[LDA (VWN)] cubic Laves phase PuPt₂: D(E) averaged from about 0.2 eV below to about 0.2 eV above E_F = 2.703 states/eV per atom, near-E_F spin polarization = 86.98 %, maximum local spin moment = 4.878 μ_B
[DFT (r2SCAN)] ordered Cd₀.₆₂₅Hg₀.₃₇₅S₀.₈₇₅Te₀.₁₂₅ in Cm, no. 8: directionally averaged hole effective mass (harmonic mean) = 0.261 m₀
[HSE03] Y₂AsBi in P4/mmm, no. 123: calculated energy band gap = 0.00 eV
[DFT (LDA)] Ag₄Cu₃Al in I4/mmm, no. 139: D(E) averaged from about 0.2 eV below to about 0.2 eV above E_F = 0.298 states/eV per atom
[MS-PBEl] BaCuTeO6 in P-31m (remark: doubtful: it includes the strain energy of another functional's geometry): ΔH_f = -1.02 eV/atom
[DFT-PBEsol] Pd₂Bi in Cmc2₁, no. 36: softest optical mode frequency at q = 0 (negative if unstable) = 39.56 cm^-1
[LAK] LaAuCuGa₂ in P4/nmm, no. 129 (remark: doubtful: it includes the strain energy of another functional's geometry): ΔH_f = -0.57 eV/atom
[DFT-PBEsol] IrO3 in R-3c, +1% biaxial strain in the (11-20) plane: D(E) averaged from about 0.2 eV below to about 0.2 eV above E_F = 0.492 states/eV per atom, strain energy per atom = 1.728 meV/atom, average in-plane stress (σ_xx + σ_yy)/2 (tensile > 0) = 2.900 GPa
[MACE-MPA-0 (machine-learned potential)] SnTe₂ (tin ditelluride) in I4/mcm, no. 140: ΔH_f = -0.13 eV/atom
[PET-OMAD-S (machine-learned potential)] AgZnIn2 in R-3m: softest optical mode frequency at q = 0 (negative if unstable) = 48.71 cm^-1
[DFT (r2SCAN)] BaRh₂Sn in Pmmn, no. 59: theoretical density = 7.764 g/cm³, avg. NN distance r_NN = 2.812 Å, cell parameter a = 4.491 Å, unit-cell parameter b = 7.058 Å, cell parameter along the c axis = 6.231 Å, shortest distance between rhodium and a neighbouring atom = 2.646 Å
[DFT (LDA)] C₆H₁₄N₄O₆ in P2₁/c, no. 14, biaxially strained by +4.5% in the (100) plane, cell otherwise fixed (remark: doubtful): directionally averaged hole effective mass (harmonic mean) = 8.026 m₀